DFT results

BeGaB₃O₇ (No. 12) by r²SCAN => hole self-trapping energy 0.55 eV, separation between the STH level and the top of the valence band 1.83 eV